Simulation summary

compound  space group  system  theory  avg. surface energy γ_s [J/m^2]  mean direction-averaged surface stress (tensile positive) [N/m]
(11-1) monoclinic SnHgCu2Se3S surface  Cm  outermost layer half a layer of Hg, subsurface S and, on the other side, outermost layer half a layer of Hg, subsurface Se  r2SCAN meta-GGA  0.39  -0.2